the gas-phase reaction Al(CH3CH(CH3)O)Cl2 → Al(CH3CH(CH2)O)Cl + HCl was studied in rev-vdW-DF2//PBE0-D3(BJ) (remark: not checked against measurements), where its reaction enthalpy at 298 K equals 228.7 kJ/mol. SiH3Cl adsorbed on bare Rh(111) (coverage 1.01 per nm², reacted: split into SiCl (on Rh) and 3 × H (on Rh), 3 Si-H bonds opened) was studied in vdW-DF2, where its shortest bond from adsorbate Si to surface Rh equals 2.32 Å. Within PBEsol on HSE06 geometries, the model's 3 O atoms bonded to two Zn and one Ga in the amorphous InGa3Zn2O8 in a stack of amorphous HfO₂ film on amorphous InGa₃Zn₂O₈ (remark: atoms' shifts narrowly missed their lab check; one small model of the interface) is found to have a mean initial-state O 1s binding-energy shift (relative to the mean line inside the amorphous InGa3Zn2O8) of -0.73 eV, a lowest initial-state O 1s binding-energy shift (relative to the mean line inside the amorphous InGa3Zn2O8) of -1.02 eV and a highest initial-state O 1s binding-energy shift (relative to the mean line inside the amorphous InGa3Zn2O8) of -0.32 eV. Within B2GP-PLYP-D3(BJ)//ωB97X-D3(BJ), the electron-impact fragmentation of RuH₂(CO)₃ gas into the cation RuH(CO)₃⁺ and the atomic anion H⁻ (remark: not checked against measurements) is found to have a thermochemical threshold energy at 0 K of 9.72 eV. An O atom (bonded to 1 In, 1 Ga and 1 Zn; to 2 In and 1 Zn without the defect; 2.48 Å from the defect) at interstitial H (charge -1; as H on metal; nearest metals Zn at 1.7 Å, In at 1.8 Å, Ga at 2.8 Å, In at 3.2 Å and Zn at 3.2 Å) in amorphous mixed oxide of indium, gallium and zinc in the atomic proportions 1:3:2 was studied in r²SCAN (remark: such values missed their lab check; a learned potential made the glass; the structure isn't a minimum in HSE06; usually not the lowest form at this charge; the sign means little, as η is near 1), where its quadrupole coupling C_Q of ¹⁷O equals -5.33 MHz and its field-gradient asymmetry η equals 0.94. Within transition-state theory on optB88-vdW//r²SCAN+rVV10, (3-aminopropyl)triethoxysilane adsorbed on clean (100)-oriented TiN surface (in-plane cell area 1.16 nm²) (remark: not checked against measurements; crowded by its periodic images) is found to have a Arrhenius activation energy of molecular desorption (250 °C) of 2.73 eV, a log10 of the rate constant of molecular desorption in s⁻¹ (150 °C) of -9.7, a log10 of the rate constant of molecular desorption in s⁻¹ (250 °C) of -3.5, a log10 of the rate constant of molecular desorption in s⁻¹ (350 °C) of 0.7 and a log10 of the rate constant of molecular desorption in s⁻¹ (450 °C) of 3.7. A Si monovacancy next to O incorporated on the C sublattice in 3C-SiC (F4̄3m) (3C host, spin-1 defect in charge state 0, symmetry close to C_3v) was studied in HSE, where its net spin on all the C atoms equals 1.92 electrons, its net spin on all the O atoms equals 0.00 electrons and its net spin on all the Si atoms equals 0.08 electrons. Within ωB97M-V//r²SCAN+rVV10, the reaction [C6H5N]H* + HfCl4 → [C6H5N]HfCl3* + HCl at a full inhibitor layer of aniline (bound by aniline → C6H6N* + H*; 1.4 per nm²) on dried non-crystalline SiO₂ featuring exposed, strained Si sites and free OH groups at an areal density of 1.4 nm⁻² (in-plane cell area 1.45 nm²) (remark: not checked against measurements; from a constrained structure, not a true saddle; one patch of a glass that a learned potential made; the slab has a lower form) is found to have a transition-state energy (relative to the separated reactants) of 0.44 eV and an activation barrier (from the adsorbed state) of 1.80 eV. An oxygen divacancy in MgO (charge +1, spin 1/2, about D2h symmetry, nucleus: O with 6 Mg at 2.09 to 2.13 Å, 2.09 Å from the atom with the most spin, mean of 2 alike) was studied in r²SCAN on HSE06 geometries, where its quadrupole coupling eQVzz/h of ¹⁷O equals -0.43 MHz and its net spin on the atom (in its Voronoi cell) equals 0.016 electrons. WF6 adsorbed on a full inhibitor layer of aniline (bound by aniline + OH* → C6H6N* + H2O; 4.5 per nm²), less one molecule per cell, on OH-terminated amorphous Al₂O₃ (7.2 OH nm⁻²) (in-plane cell area 1.11 nm²) was studied in r²SCAN+rVV10 (remark: not checked against measurements; one patch of a glass that a learned potential made; the slab has a lower form), where its molecular adsorption energy (negative if bound) equals -0.91 eV. the elementary step MoI₂* → MoI* + I* on N-covered Mo(110) with 10.7 preadsorbed N atoms per nm² (slab cell with a surface area of 1.12 nm²) was studied in optB88-vdW//rev-vdW-DF2 (remark: this method puts whole depositions too far uphill; the surface itself rearranges; the layer rearranges into a lower form than its reference; the layer has a lower arrangement that the search missed), where its reaction energy (each species adsorbed separately) equals -0.08 eV. polar orthorhombic (Pca21) ZrO2 with Al on 6.25% of the cation sites and compensating vacancies on 1.56% of the O sites ((111) film at 0% biaxial strain, one quasi-random Zr30Al2O63 cell, single domain, axis 1 the long one and 3 along the polarization as counted from fluorite) was studied in LDA (remark: not checked against measurements; functionals disagree widely), where its piezoelectric constant e33 equals -1.92 C/m². Within optB88-vdW on rev-vdW-DF2 geometries, an ordered monolayer of the phosphonic acid C4H11O3P (R-PO(OH)2 → RPO3H* + ½ H2, R = butyl) on (111) face of bare gold (3.43 × 10¹⁴ molecules/cm², 1 per cell) (remark: not checked against measurements; without the herringbone reconstruction) is found to have a reaction energy per molecule (from the uncoated surface and the gas, negative if favourable) of -0.90 eV. a free-standing (100) film of 6 cation layers cut from polar orthorhombic (Pca21) ZrO2 (polar axis c, with 1 H2O taken up on each face per 26 Å² cell) was studied in one-shot HSE06 on r²SCAN+rVV10 orbitals and geometries (remark: not checked against measurements; sensitive to the arrangement of H; the k-mesh can miss a band edge), where its electron affinity (from the bulk band edge, mean of both faces) equals 2.31 eV. A surface W atom (bonded to 10 W, and to F of the adsorbate; level with the adsorbate-free surface's top heavy atom) beside intact adsorbed hexafluoroacetylacetone (enol) on clean (110) surface of tungsten (0.88 nm⁻² coverage) was studied in PBEsol ΔSCF on r²SCAN+rVV10 geometries (remark: its lab check passed, but had no case like this), where its core-level W 4f7/2 binding energy (from the Fermi level, calibrated to one measured line) equals 31.27 eV and its core-level W 4f7/2 binding-energy shift (relative to the substrate's own line) equals -0.12 eV. AlCl₂F* → AlClF* + Cl* on Al/Co-terminated CoAl(110) was studied in harmonic transition-state theory on optB88-vdW//rev-vdW-DF2 (remark: the same calculation in rev-vdW-DF2 missed its lab check on barriers), where its log10 of the forward rate constant in s⁻¹ (200 °C) equals 11.7, its log10 of the forward rate constant in s⁻¹ (300 °C) equals 11.9, its log10 of the forward rate constant in s⁻¹ (400 °C) equals 12.0, its log10 of the backward rate constant in s⁻¹ (300 °C, per site at unit coverages) equals 10.0 and its log10 of the reaction probability per collision from the gas (300 °C) equals 0.0. the aq. reaction producing AsH₃ + InCl₂(OH)(H₂O) from H₂O + InCl₂(AsH₂)(H₂O) (1 M undissociated species in pure water, implicit solvent only) was studied in PBE0-D3(BJ)/SMD//B3LYP-D4 (remark: checked against only a few measurements), where its Gibbs energy of reaction at 25 °C equals 61.7 kJ/mol. Within r²SCAN, a Zn atom (bonded to 4 O; 3.30 Å from the defect) at interstitial H (charge +1; as a hydroxyl; nearest metals Zn at 2.2 Å, Zn at 2.3 Å, Zn at 2.4 Å, In at 2.8 Å and In at 2.9 Å) in amorphous mixed oxide of indium, gallium and zinc in the atomic proportions 5:1:6 (remark: such values missed their lab check; a learned potential made the glass) is found to have a quadrupole coupling C_Q of ⁶⁷Zn of 12.7 MHz and a field-gradient asymmetry η of 0.47. the gas-phase dissociation AlCl(SMe) → Al(SMe) + Cl was studied in B2GP-PLYP-D3(BJ)//ωB97X-D3(BJ) (remark: not checked against measurements), where its bond dissociation energy at 0 K equals 3.34 eV. Within a mean-field microkinetic model on rev-vdW-DF2 (worse than guessing on published processes), thermal ALD of RhAl on Al/Rh-terminated RhAl(110) from Rh(C2H4)2Cp, then Al(C2H5)3 (doses: 10 Pa for 2 s then 100 Pa for 10 s, with 5 s purges) (remark: this model missed its lab check; the model has no sink for the precursor's carbon, so any that stays limits growth; no growth of RhAl, with solid C favoured; that may be false, as this functional puts deposition too far uphill) is found to have a net Al growth per cycle (100 °C) of 0.00 atoms/nm², a net Rh growth per cycle (100 °C) of 0.00 atoms/nm², a net Al growth per cycle (200 °C) of 0.00 atoms/nm², a net Rh growth per cycle (200 °C) of 0.00 atoms/nm², a net Al growth per cycle (300 °C) of 0.00 atoms/nm² and a net Rh growth per cycle (300 °C) of 0.00 atoms/nm². An In atom (with a share of the trapped electrons; neighbours O at 2.06, 2.07, 2.18 and 2.18 Å; nearest metal In at 2.72 Å; 2.48 Å from the defect) at interstitial H (charge -1; as a hydroxyl; nearest metals Ga at 2.3 Å, In at 2.5 Å, In at 2.5 Å, In at 2.8 Å and Ga at 2.9 Å) in amorphous In-Ga-Zn oxide (In:Ga:Zn = 3:1:1) was studied in r²SCAN ΔSCF (remark: not checked against measurements; a learned potential made the glass; it may ionize in a larger cell; metals trap two of the electrons, and in HSE06 such forms are almost never as stable as charge +1; includes a lasting rearrangement of the glass; without the cell's charged background, about 0.2 eV higher per unit of positive charge), where its core-level In 3d binding-energy shift (relative to its element's mean in the defect-free film) equals -0.61 eV. Within PW6B95-D3(BJ)//ωB97X-D3(BJ), the gas-phase protolysis MoF6 + HCl → MoClF5 + HF (remark: the same calculation in ωB97M-V missed its lab check on transition metals' reaction enthalpies) is found to have a reaction enthalpy at 298 K of 24.0 kJ/mol. The reaction Sn-O + HF → Sn-F + H-O of one molecule with one Sn-O bond in amorphous SnO₂ network (at the product geometry, for one 2.05 Å bond chosen as representative, which had 6 O around the attacked Sn and 3 Sn around the leaving O, at 102° and 130° to the bond) was studied in r²SCAN+rVV10 (remark: a learned potential made the glass; other bonds change too; the molecule falls apart with no barrier; the attacked bond doesn't fully break), where its Bader charge of the attacked Sn equals 2.60 e, its Bader charge of the leaving O equals -1.31 e, its Bader charge of the molecule's F equals -0.79 e and its Bader charge of the transferred H equals 0.66 e. Within HSE06 (relaxed in HSE06), one added water molecule (whole or as two hydroxyls) in amorphous In-Ga oxide (In:Ga = 3:1) (at a site beside a void where it rests at charge 0 as two hydroxyls, with O bonded to Ga at 2.17 Å, In at 2.21 Å, In at 2.29 Å, and O bonded to In at 2.16 Å, In at 2.19 Å, In at 2.35 Å) (remark: a learned potential made the glass; not checked against measurements, and a related check on crystals missed; one site in one model) is found to have an energy as two hydroxyls less that as the whole molecule of -1.47 eV. gaseous Hf(MeCp)2Me (name: methylbis(methylcyclopentadienyl)hafnium) was studied in r²SCAN-D4//ωB97X-D3(BJ) (remark: not checked against measurements), where its vertical ionization energy equals 5.58 eV, its adiabatic ionization energy equals 5.53 eV, its adiabatic electron affinity equals 0.20 eV and its anion vertical detachment energy equals 0.26 eV. the gas-phase dissociative electron attachment e⁻ + AlF3(NCMe) → AlF3⁻ + MeCN (NCMe: acetonitrile) was studied in PBE0-D3(BJ)//ωB97X-D3(BJ) (remark: not checked against measurements), where its thermochemical threshold energy at 0 K equals 0.31 eV. the gas-phase dissociative ionization e⁻ + Rh(acac)(C2H4) → Rh(C2H4)⁺ + acac + 2 e⁻ (acac: acetylacetonato) was studied in ωB97M-V//ωB97X-D3(BJ) (remark: not checked against measurements), where its thermochemical threshold energy at 0 K equals 10.39 eV. Within HSE06 on r²SCAN geometries, an O atom (bonded to 2 In, 1 Ga and 1 Zn; 3.98 Å from the defect) at interstitial H (charge -1; as H on metal; nearest metals In at 1.8 Å, In at 1.8 Å, Ga at 2.7 Å, Ga at 3.1 Å and In at 3.2 Å) in amorphous InGaZnO4 (remark: such values missed their lab check; a learned potential made the glass; usually not the lowest form at this charge) is found to have a quadrupole coupling C_Q of ¹⁷O of 2.48 MHz. Within r²SCAN-D4//ωB97X-D3(BJ), dissociative electron attachment to gas-phase SiCl₂I yielding SiCl₂⁻ + I (remark: not checked against measurements) is found to have a thermochemical threshold energy at 0 K of 0.36 eV. polar o-ZrO₂ with 6.25% of the cations replaced by Y and 1.56% of the O sites left vacant as compensation (zero pressure, single Zr₃₀Y₂O₆₃ SQS realization, lowest switching path found with all atoms free to move independently, 32 f.u.) was studied in LDA (remark: not checked against measurements), where its switching barrier equals 22.5 meV per formula unit. Within LAK on r²SCAN geometries, an O atom (neighbours Zn at 1.89 Å (which has 3 O), Zn at 1.99 Å (3 O), Zn at 2.03 Å (4 O), Zn at 2.31 Å (5 O), In at 2.64 Å (6 O); 2.53 Å from the defect) at an O vacancy (charge +1; the missing O was bonded to 3 Zn; nearest metals Zn at 1.7 Å, Zn at 1.8 Å, Zn at 2.1 Å, Zn at 2.9 Å and Zn at 3.2 Å) in a-InZnO (In:Zn = 1:2) (remark: a learned potential made the glass; it may ionize in a larger cell; this form is never the stable one in HSE06) is found to have a net s spin on the atom (in its PAW sphere) of 0.005 electrons and a net p spin on the atom (in its PAW sphere) of 0.061 electrons. The reaction Mg* + Cl* + HCOOH(g) → Mg(HCOO)* + HCl(g) at a top Mg atom (originally bonded to 5 Cl) on MgCl2(10-14) (1.56 nm² cell) was studied in r²SCAN+rVV10 (remark: not checked against measurements), where its reaction energy of the ligand's uptake equals -0.17 eV.